compound; symmetry; method; result
tetragonal Ca2LaAgF8; I4/mmm, tetragonal; HSE06; "calculated minimum vertical gap between the valence and conduction bands 5.68 eV; calculated band gap including spin-orbit coupling 5.43 eV; calculated Eg^dir (with SOC) 5.48 eV"
trigonal Cu2CoCrO4; P-3m1, trigonal; r2SCAN+U shifted to the HSE06 gap; "static refractive index n(0) 2.60; high-frequency dielectric constant 6.77; real part of the complex refractive index at 589 nm 2.84; zero-frequency electronic birefringence Δn(0) 0.195; birefringence (λ = 589 nm) 0.269; photon energy at which the direct absorption coefficient reaches 1 μm⁻¹ 3.07 eV"